Calculated properties

We ran r²SCAN on ordered Ba<sub>0.5</sub>Ca<sub>0.5</sub>Sn<sub>2</sub> [R-3m, rhombohedral] and found that its atomic volume is 34.1 Å³/atom. When BaSrBiF7 [P212121] (no spin) is calculated with r²SCAN, the atomic volume is 16.0 Å³/atom. When SrAl<sub>2</sub>S<sub>4</sub> [I422, tetragonal] is calculated with r²SCAN, the atomic volume is 23.6 Å³/atom. We ran r2SCAN+U on NiInO<sub>3</sub> [Ibca, orthorhombic] and found that its atomic volume is 11.3 Å³/atom. We ran r2SCAN+rVV10 on Ru<sub>3</sub>Bi<sub>5</sub> [R-3m, rhombohedral] and found that its atomic volume is 27.7 Å³/atom. When NiBTe3 [C2/m] is calculated with r2SCAN+rVV10, the atomic volume is 22.4 Å³/atom. When La<sub>2</sub>SiO<sub>4</sub> [P-1, triclinic] is calculated with r²SCAN, the atomic volume is 16.3 Å³/atom. We ran r2SCAN+rVV10 on CoPt<sub>2</sub>IrTe<sub>6</sub> [P-3m1, trigonal] and found that its atomic volume is 23.4 Å³/atom. We ran r2SCAN+rVV10 on LaMg<sub>2</sub>GaO<sub>5</sub> [P-1, triclinic] and found that its atomic volume is 11.7 Å³/atom. We ran r2SCAN+rVV10 on Y<sub>2</sub>Mg<sub>3</sub>P<sub>4</sub> [P-3m1, trigonal] and found that its atomic volume is 22.1 Å³/atom. When B<sub>2</sub>SF<sub>4</sub> [C2, monoclinic] is calculated with r2SCAN+rVV10, the atomic volume is 15.2 Å³/atom. When TiGeNbTe<sub>4</sub> [Pm, monoclinic] is calculated with r2SCAN+rVV10, the atomic volume is 26.0 Å³/atom. We ran r²SCAN on V<sub>3</sub>MnO [Pm-3m, cubic] (no spin) and found that its atomic volume is 11.4 Å³/atom. When MgAu<sub>2</sub>S<sub>2</sub> [P4<sub>1</sub>2<sub>1</sub>2, tetragonal] is calculated with r2SCAN+rVV10, the atomic volume is 22.7 Å³/atom. When GeSbBr<sub>8</sub> [P-1, triclinic] is calculated with r2SCAN+rVV10, the atomic volume is 34.3 Å³/atom. We ran r2SCAN+rVV10 on Mg2CdBi2 [P-3m1] and found that its atomic volume is 28.4 Å³/atom.